DFT results

tetragonal strontium titanium trioxide, Mo<sub>Ti</sub> center, total magnetic moment 2 μB for q = 0 and 3 μB for q = -1 by DD-r2SCAN (remark: depends on the cell's size; may include a distortion of the host itself; such values missed their lab check) → 0 K emission peak width (FWHM) for capture of a VBM hole by the -1 charge state 0.52 eV